Calculated properties

## zincblende indium monophosphide, O–H defect pair (O_P–H_i), charge +2, Cs symmetry, local vibrational mode: the highest of 5, mainly a stretch of O-H
PBEsol at r2SCAN's lattice results
remark: the structure may be metastable in r2SCAN
ω_harm (64-site cell, 1 k-point): 3474 cm^-1

## adsorption of Mo(CO)6 on fluorinated anatase TiO2(101) bearing 5.2 terminal and 5.2 bridging F per nm², coverage 0.86 per nm², intact
rev-vdW-DF2//r2SCAN+rVV10 results
remark: not checked against measurements; the gap nearly closes, so it's sensitive to the cell and method
energy of adsorption, negative when adsorption is favorable: -0.36 eV

## glassy In2O3, In atom (bonded to 5 O at 2.07 to 2.37 Å), defect-free, quenched sample 5
r2SCAN results
remark: such values missed their lab check, which had only other elements; a learned potential made the glass
C_Q (e²qQ/h) of ¹¹⁵In: -203 MHz
EFG asymmetry parameter η: 0.38

## diffusion of H along the Cu(111)–Ti(0001) coincidence boundary, matched at 4:3 surface cells, rotated by 30°, Ti strained by -0.6% and -0.6%
RPBE results
remark: the same calculation in r2SCAN missed its lab check; an idealized interface; the defect probably lies lower away from the interface
E_seg relative to the most stable bulk Cu site (negative = bound): -0.72 eV

## a (100) superlattice of rutile TiO2 and ZrO2, 7 and 1 cation planes in turn, stress-free, space group P2, the ideal rutile cell's axes
PBEsol results
remark: the same calculation in PBEsol on the r2SCAN+rVV10 structure missed its lab check; the rutile cell can't hold a distortion that may lower it
optical relative permittivity parallel to a: 6.93
clamped-ion permittivity along the b axis: 6.97
high-frequency relative permittivity parallel to the c axis: 7.97

## MgAl2O4 with an amorphous structure, one N2 molecule, at one cell's bottleneck, in a ring of 3 Al, 3 Mg and 6 O atoms, centred 1.55 Å from the nearest atom of the undisturbed glass, closest contact N to Mg 2.11 Å, at the transition state
r2SCAN+rVV10 results
remark: a learned potential made the glass; bonds of the glass change; a lower path may be missing
net molecular charge (Bader): -0.24 e
molecular bond length: 1.126 Å
maximum host-atom displacement: 1.32 Å
glass deformation energy E_def: 2.26 eV
strain energy not recovered on removing the gas: 0.23 eV

## [Sn(C2H6O7P2)(OH)(H2O)]⁻(aq), distorted seesaw, singlet, ligand bound by 2 phosphoryl O, protonated at alcohol O and phosphoryl O ×2; ligand, in any protonation state: 1-hydroxyethane-1,1-diphosphonate
B3LYP-D4/C-PCM with no outer waters results
maximum harmonic frequency ω_max: 3834 cm^-1

## InAlP2 (P-4m2) with Si on 6.25% of the P sites (1.4×10²¹ cm⁻³), ordered alloy, periodic array of neutral dopants, at the undoped r2SCAN lattice, no spin-orbit coupling
r2SCAN results
remark: not checked against measurements
separation above the conduction band edge of the valley at 0.21 of the way from Γ to Z, undoped host: 0.133 eV
doping-induced change in the separation from the CB minimum of the conduction valley at 0.21 along Γ→Z: 0.009 eV
energy of the R conduction valley above the CBM, undoped host: 0.264 eV
doping-induced change in the R conduction-valley energy relative to the CBM: 0.015 eV

## cubic copper [Fm-3m], adsorbed atomic B on the (111) surface, unreconstructed, with the B step (close-packed, with a triangular microfacet), on the vicinal (332) surface with terraces 11.7 Å wide, one B per 7.6 Å of step, with B in the terrace's middle, in an hcp hollow, bonded to 3 Cu of the terrace
PBEsol results
remark: converged only to about 0.04 eV
work function minus that of the bare surface: 0.12 eV

## bare β-Ga2O3(010), ordered monolayer of the amine C8H19N (R-NH2 → RNH2*, R = octyl)
BEEF-vdW on rev-vdW-DF2 geometries results
remark: this kind of calculation missed its lab check; at one density or more, includes a rearrangement of the surface
grafting density σ with minimum energy per molecule (σ = 1.46, 2.91 or 4.37): 1.46 molecules/nm²

## cubic boron nitride, C–S defect pair (CN–SN), charge +1, spin 1/2, about Cs symmetry, nucleus: B with 3 N at 1.56 to 1.59 Å and 1 C at 1.57 Å, 1.57 Å from the atom with the most spin, mean of 2 alike
HSE06 results
remark: in a test radical the isotropic part was over 25% off the all-electron value
isotropic ¹¹B hyperfine coupling constant: -12.0 MHz
A_dip(¹¹B) (A∥ = A_iso + 2A_dip): 1.39 MHz

## perovskite phase of BaTiO3, (111) film clamped to the lattice of SrRuO3, space group R3m, pseudocubic axes a ≤ b ≤ c
r2SCAN+rVV10 results
remark: this method missed its lab check; the cell is polar, so this may be a frozen ferroelectric's response; r2SCAN+rVV10 missed a lab check of how strain shifts anatase's soft mode
relative contribution of the soft mode to the lattice dielectric constant along a: 0.75
proportion of the ionic dielectric response along b arising from the soft phonon: 0.75

## otherwise H-covered diamond(111), reaction NH3(g) → NH2* + H* (dissociative adsorption) at two neighbouring top atoms (bare C and bare C), 0.88 nm² cell
ωB97M-V//r2SCAN+rVV10 results
remark: r2SCAN+rVV10 missed its lab check on barriers; a spin crossing wasn't calculated; its electronic state is in doubt
E_a from the adsorbed state: 0.72 eV
reverse barrier height E_b,rev: 4.19 eV

## amorphous In-Ga-Zn oxide (In:Ga:Zn = 2:1:1), O atom (bonded to 3 In; 3.14 Å from the defect) at an O vacancy with one H 3.4 Å away (charge -1; as H on metal; the missing O was bonded to 3 In and 1 Zn; the metals nearest to the vacant site are Ga at 1.6 Å, In at 1.7 Å, In at 2.4 Å, Zn at 3.0 Å and In at 3.6 Å)
r2SCAN results
remark: such values missed their lab check; a learned potential made the glass; metals trap two of the electrons, and in HSE06 such forms are almost never as stable as charge +1
C_Q(¹⁷O): 3.99 MHz
EFG asymmetry parameter η: 0.53

## ferroelectric orthorhombic hafnium(IV) oxide, Ta–H defect pair (Ta_Hf–H_i), charge -3, spin 1/2, about C1 symmetry, nucleus: Hf with 8 O at 2.03 to 2.61 Å, 3.65 Å from the atom with the most spin
PBEsol on HSE06 geometries results
remark: the electron may be partly the host's own
site spin magnetisation (Voronoi-cell integration): 0.006 electrons

## Si_Hf near the o-Hf0.5Zr0.5O2(100)/a-SiO2 interface, 0.1 Å into the amorphous SiO2 from interface 1, at a site bonded to 6 O
HSE06 results
remark: one site in one model; a metastable level; includes a wider rearrangement of the stack; not converged with the cell's size; this method missed its lab check
-1/-2 trap level above the valence band edge of amorphous SiO2: 5.15 eV
trap depth below the conduction band of amorphous SiO2, -1/-2 transition: 2.32 eV

## the product complex of the gas-phase ligand exchange WH3Cl3 + AlH3 → WH4Cl2 + AlH2Cl, singlet
PW6B95-D3(BJ)//ωB97X-D3(BJ) results
remark: not checked against measurements
H_rel (298 K, separated reactants as zero): -226.5 kJ/mol

## monoclinic ZrO2 [P21/c], C on O's site next to Cl on O's site, charge 0, spin 1/2, on the O site with 4 Zr at a mean 2.21 Å and the O site with 3 Zr at a mean 2.09 Å, about C1 symmetry, nucleus: O with 3 Zr at 2.04 to 2.18 Å, 4.27 Å from the atom with the most spin
r2SCAN on HSE06 geometries results
remark: this charge is never the stable one
site spin magnetisation (Voronoi-cell integration): 0.015 electrons

## 4H-carborundum, S–F defect pair (S_C–F_i), in its lowest form at each charge
DD-r2SCAN results
remark: not checked against measurements
(0/-) acceptor level above the valence band: 3.26 eV
pressure derivative of the (0/-1) level position above the valence-band maximum: 5 meV/GPa
rate of change with pressure of E_C − E_T for the (0/-1) level: -2 meV/GPa

## reaction of [V(H2O)6]³⁺ with C2H4NO2⁻ in water to give [V(C2H5NO2)(OH)(H2O)4]²⁺ and H2O, ligand, in any protonation state: glycinate
PBE0-D3(BJ)/SMD//B3LYP-D4 with 12 explicit outer waters results
remark: the same calculation in ωB97M-V/SMD missed its lab check; the method's mean absolute error on like measurements is 3.3 log units
binding constant expressed as log10 K at 25 °C: 9.2

## gaseous Te(OH)(OiPr), name: hydroxo(isopropoxo)tellurium
binary-encounter-Bethe (BEB) theory on G0W0 levels//ωB97X-D3(BJ) results
remark: not checked against measurements
σ_ion (total, electron impact, 70 eV): 17.6 Å²
σ_ion (total, electron impact, 100 eV): 17.1 Å²
σ_ion (total, electron impact, 200 eV): 13.6 Å²
σ_ion (total, electron impact, 500 eV): 7.96 Å²
σ_ion (total, electron impact, 1000 eV): 4.82 Å²

## clean InAs(110), etch step *InBr + Br2(g) → *InBr-Br + Br (on 1 As), where Br is shared with In (Br2 splitting its Br-Br bond; once the site has reacted with 1 Br2), 1.57 nm² cell
RPBE//r2SCAN+rVV10 results
remark: not checked against measurements
E_ads before reaction (negative = bound): -0.21 eV

## interstitial H in amorphous In-W oxide (In:W = 14:1), 156-atom sample no. 6
HISS results
remark: a learned potential made the glass; the activation energy is too high, to judge by measurements on In-Ga-Zn oxides
percolation barrier for migration, referenced to the deepest site, charge +1: 1.58 eV

## NH2/NH-terminated a-Si3N4 (4.3 NH2 nm⁻², 4.3 NH nm⁻²), etch step (*N)SiF3 + HF(g) → *NH + SiF4(g) (HF breaking the last Si-N back bond; once the site has reacted with 2 HF), at the Si that starts bonded to F at 1.57, F at 1.58, F at 1.59 and N at 1.68 Å, whose 1.68 Å bond breaks, 1.16 nm² cell
rev-vdW-DF2//r2SCAN+rVV10 results
remark: r2SCAN+rVV10 missed its lab check on barriers; a higher saddle may lie on the way; its edge-sharing tetrahedra may be unusually reactive; one patch of a glass that a learned potential made; one site of one small amorphous model; the reference surface relaxed to a lower form; the surface is metastable, as it has a lower form
E_a (from the adsorbed state): 1.72 eV
saddle-point energy relative to the separated-reactant asymptote: 0.92 eV
E(TS) − E(adsorbed products): 2.01 eV

## argutite (germanium(IV) oxide), vanadium at the Ge position, charge 0, spin 1/2, about D2h symmetry, nucleus: O with 2 Ge at 1.88 Å and 1 V at 1.92 Å, 1.92 Å from the atom with the most spin, mean of 2 alike
r2SCAN on HSE06 geometries results
remark: in a test radical the isotropic part was over 25% off the all-electron value
¹⁷O isotropic hyperfine coupling constant: 5.04 MHz
anisotropic ¹⁷O hyperfine coupling constant b (A∥ = a + 2b): 0.92 MHz

## non-crystalline In–Ga–Zn oxide with [In]:[Ga]:[Zn] = 2:1:2, O atom (bonded to 1 In, 1 Ga and 1 Zn; 2.54 Å from the defect) at an O vacancy (charge +2; the missing O was bonded to 2 In and 1 Zn; nearest metals In at 1.7 Å, In at 2.4 Å, Zn at 2.8 Å, Ga at 3.1 Å and Zn at 3.5 Å)
r2SCAN results
remark: such values missed their lab check; a learned potential made the glass; the sign means little, as η is near 1
C_Q(¹⁷O): -4.92 MHz
EFG asymmetry parameter η: 0.96

## clean AlN(10-10), C atom (in C3H8N; bonded to 3 H and N) of reacted Hf(NEtMe)4 (split into C9H24HfN3 (on Al and N) and C3H8N (on Al)), coverage 0.59 per nm²
r2SCAN ΔSCF on r2SCAN+rVV10 geometries results
remark: its lab check passed, but had no case like this; other products may be lower
C 1s BE (vs. E_vac of the adsorbate-free surface, one-point calibration to experiment): 290.32 eV

## cubic rhodium aluminide [Pm-3m], vacancy-assisted Ti migration, on Rh's site, paired with a vacancy of Rh
PBEsol on r2SCAN geometries results
remark: not checked against measurements; an upper bound; activation energies built on it missed their lab check
barrier to long-range 3D migration: 3.64 eV
highest transition-state energy among the impurity hops, referenced to the ground-state impurity–vacancy complex: 2.34 eV

## α-cristobalite SiO2(101) with 4.9 single silanols per nm², etch step (*NH)2(*O)SiF + HF(g) + HF(g) → (*NH)2SiF2 + *OH + HF(g) (HF breaking the Si-O back bond, with a second HF as the proton's relay; NH in place of two of the site's O neighbours), 1.63 nm² cell
HSE06-D3(BJ)//r2SCAN+rVV10 with a CCSD(T) cluster correction results
remark: r2SCAN+rVV10 missed its lab check on barriers; a higher saddle may lie on the way; the saddle covers only a later part of the step
E_a (from the adsorbed state): 2.26 eV
saddle-point energy relative to the separated-reactant asymptote: 0.98 eV

## (111)-oriented aluminum with 14.5 × 10¹⁴ chlorine atoms/cm² added to its bare surface, recoil ejection of Cl from the surface, kick along the outward normal to the Cl atom, which has 1 Cl-Al bond to the surface and is outermost, 0.83 nm² cell at 0 K, one trajectory after a recoil of 4.307 eV, the departing fragment being the kicked atoms with any ligands that hung on them, less any that have broken away
r2SCAN molecular dynamics results
magnetic moment within the departing fragment's atomic spheres at 254.03 fs: 0.00 μB
magnetic moment within the departing fragment's atomic spheres at 347.09 fs: 0.00 μB

## zincblende gallium monoarsenide [F-43m], S–H defect pair (S_As–H_i), charge +1, spin 1/2, about C3v symmetry, nucleus: S with 1 H at 1.60 Å and 3 Ga at 2.45 Å, part of the defect and with the most spin
r2SCAN on HSE06 geometries results
remark: this charge is never the stable one
C_Q(³³S): -3.98 MHz
site spin magnetisation (Voronoi-cell integration): 0.324 electrons

## Ti-doped Zn2SnO4 (P4122) with 6.25% of the Sn sites substituted (7.7×10²⁰ cm⁻³), periodic array of neutral dopants, at the undoped r2SCAN lattice, no spin-orbit coupling
LAK on r2SCAN geometries results
remark: not checked against measurements
conduction band velocity normalized to the undoped band's at the level one electron per dopant would reach (corrected for the dopant array's band folding): 0.96
spectral weight of the unfolded conduction band at the level corresponding to one electron per dopant: 94 %
Ti character of the CB (at E_F for 1 e⁻ per dopant): 2.7 %
site-projected conduction-band weight (replaced atom, before doping, at the level reached with one electron per dopant): 1.4 %